Q: What does r²SCAN give for Y3HgCd3Ga2 (P-62m)?
A: The Fermi-level DOS including spin-orbit effects is 0.30 per eV per atom.

Q: What does r²SCAN give for tetragonal As1 Ge1 Na1 Rh2 (No. 107)?
A: The number of 4d electrons per rhodium atom in filled states is 8.3, the barycentre of the filled part of the Rh 4d band referenced to the Fermi energy is -3.02 eV, the number of 4s electrons per germanium atom in filled states is 1.5, the barycentre of the filled part of the Ge 4s band referenced to the Fermi energy is -8.98 eV, the number of 4p electrons per germanium atom in filled states is 2.7 and the barycentre of the filled part of the Ge 4p band referenced to the Fermi energy is -3.75 eV.

Q: What does r2SCAN+rVV10 give for tetragonal Cl4 Fr2 Sn1 (No. 139)?
A: The effective mass of holes in the a–b plane is 0.14 m_e.

Q: What does r²SCAN give for cubic Mg1 Ni1 Pt1 Zr1 (No. 216)?
A: The Fermi-level DOS including spin-orbit effects is 0.44 per eV per atom and the cohesive energy with SOC is 4.94 eV per atom.